DFT results

Task: estimate the r²SCAN+rVV10 with HSE06 band edges result for the Pm-3m TmAu (100)/P2_1 HfZrO4 (001) [ferroelectric hafnia (100)] contact (remark: this method failed a lab check: a barrier's change between two metals on one substrate; 4f levels left out).
Answer: n-type Schottky barrier height 1.10 eV and p-type Schottky barrier height 4.62 eV

Q: What does r²SCAN with HSE06 band edges give for VRh on top of diamond (110) (remark: this method failed its lab check)?
A: The n-type Schottky barrier height is 4.30 eV and the p-type Schottky barrier height is 0.99 eV.

Task: estimate the r²SCAN with HSE06 band edges result for MnAlGe on top of β-Ga2O3 (100) (remark: this method failed its lab check).
Answer: n-type Schottky barrier height 0.06 eV and p-type Schottky barrier height 4.12 eV

Task: estimate the r²SCAN+rVV10 with HSE06 band edges result for the P6_3/mmc Zr (10-10)/P4_2/mnm ZnSb2O6 (101) contact (remark: this method failed a lab check: a barrier's change between two metals on one substrate).
Answer: n-type Schottky barrier height -0.49 eV and p-type Schottky barrier height 3.30 eV